First-principles data

Q: What does GFN1-xTB (tight binding) give for SiGe (P3m1)?
A: The theoretical max. energy gap near E_F is 0.218 eV and the theoretical ε(lowest unoccupied) − ε(highest occupied) is 0.218 eV.
Experimentally, Si0.5Ge0.5 (alloy, amorphous) has an optical gap of 1.45 eV (film, hydrogenated a-Si,Ge:H, about 50 at.% Ge, glow discharge, Tauc plot).

Q: What does HSE06 give for AlPS₄ (I222)?
A: The theoretical max. energy gap near E_F is 3.410 eV and the theoretical ε(lowest unoccupied) − ε(highest occupied) is 3.410 eV.

Task: estimate the SCAN result for the neutral Sn_{Si} defect in SnSiO₄ (P-42₁m) (24 atoms per supercell).
Answer: theoretical max. energy gap near E_F 3.232 eV and theoretical ε(lowest unoccupied) − ε(highest occupied) 3.232 eV

Task: estimate the r2SCAN result for the neutral V_{C} defect (2-fold site) in rhombohedral B₄C (R-3m) (30 atoms per supercell).
Answer: theoretical max. energy gap near E_F 1.140 eV and theoretical ε(lowest unoccupied) − ε(highest occupied) 0.570 eV
In experiments on undoped B4C (icosahedral, R-3m), the band gap is 2.0 eV.